Compound	Symmetry	Method	Result
hexagonal Sn$_3$C$_2$Ge	#186	revTPSS	calculated band gap 0.0 eV
cristobalite-like BPO$_4$	-	PBEsol	calculated smallest direct gap 7.567 eV